1. orthorhombic Rb2BeSe2 (Ibam, #72): r²SCAN+rVV10 effective mass of holes in the c direction 0.89 m_0, hole effective mass along the b axis 2.0 m_0, hole mass along the a-axis 4.3 m_0
2. monoclinic Fe2O(SO4)2 (C2/m, #12): r²SCAN+U hole mass 16° off the c-axis 7.3 m_0, hole effective mass along the b axis 8.0 m_0, mh* (16° from a*) 21 m_0
3. triclinic C13H9IN2O6 (P-1, #2): r²SCAN+rVV10 hole mass 7° off [1−10] 2.0 m_0, hole mass 4° off [110] 7.2 m_0
4. Na5P3O10 (C2/c): r2SCAN hole effective mass along the b axis 4.8 m_0